Calculated properties

Crystal; Space group; Theory; Shortest distance from Bi to another atom [Å]
BiO2; C2/c, no. 15; r2SCAN; 2.091